At the PET-OMat-S (machine-learned potential) level, In_{Cd} (site 1 of 2) in Cd2Zn2S3Se [R3m, rhombohedral] (1 out of 8) shows a substitution energy of 0.6 eV. According to DFT (PBEsol), NaLi3NpO5 [Cm] has a formation energy of -2.3 eV per atom. According to r2SCAN meta-GGA, Cl_{I} (site 2 of 2) in a sheet of Bi2SSeI2 (1 out of 12) (remark: doubtful) has an ionization energy of 6.4 eV. According to HISS, Sr2ScZrO6 [P21/c, monoclinic] has a density of states within about 0.4 eV of the Fermi level of 0.657 states/eV per atom. At the HSE06 hybrid DFT level, LaNiBi [F-43m, cubic] (remark: doubtful: it includes the strain energy of another functional's geometry) shows a formation energy of -0.9 eV per atom. According to HSE06 hybrid DFT, Zn_{Cd} (site 3 of 4) in MgCd4S2Te3 [R3m, rhombohedral] (doped with 8.33% zinc) has a theoretical widest gap near the Fermi level of 0.908 eV and a theoretical gap between filled and empty levels of 0.908 eV. At the r2SCAN-L level, neutral V_{Ag} in AgAl7 [P4/mmm, tetragonal] (32-atom cell, Al-rich growth conditions) (remark: doubtful: it includes the strain energy of another functional's geometry) shows a formation energy of 0.6 eV. According to DFT (PBEsol), a neutral Se-on-Cu antisite in CuIn2S2Se2 [C2] (35-atom cell, from the pure elements) has a formation energy of 1.2 eV.